Simulation summary

nitrogen vacancy (V_N) in the vicinity of the Al2O3/GaN(0001) interface, GaN side of interface 1, the Ga-face (0001) of GaN facing Al2O3, 4.1 Å in, 4 Ga neighbours / DFT-HSE06 (remark: one site in one model; a metastable level; this method missed its lab check) / optical (vertical) defect level for charge +3 → +2, referenced to the valence band edge of GaN: 1.49 eV / E_rel (q: +3 → +2, after the vertical transition): 0.97 eV / optical (vertical) defect level for charge +2 → +3, referenced to the valence band edge of GaN: -0.39 eV / E_rel (q: +2 → +3, after the vertical transition): 0.92 eV / mass-weighted displacement ΔQ between charge states +3 and +2: 4.0 amu^½ Å
N vacancy near the SiO2/GaN interface, polar faces of GaN, GaN side of interface 1, the Ga-face (0001) of GaN facing SiO2, 3.9 Å in, 4 Ga neighbours / DFT-HSE06 (remark: one site in one model; this method missed its lab check; includes rebonding) / optical (vertical) defect level for charge 0 → -1, referenced to the valence band edge of GaN: 3.77 eV / E_rel (q: 0 → -1, after the vertical transition): 0.82 eV / optical (vertical) defect level for charge -1 → 0, referenced to the valence band edge of GaN: 2.13 eV / E_rel (q: -1 → 0, after the vertical transition): 0.81 eV / mass-weighted displacement ΔQ between charge states 0 and -1: 7.1 amu^½ Å